1. MgGeSn4O6 (P4mm), at 3 GPa: DFT (LDA) average electron effective mass 0.28 m_e
2. Na2PNO6 (Pm): vdW-DF-cx (remark: doubtful) average electron effective mass 1.08 m_e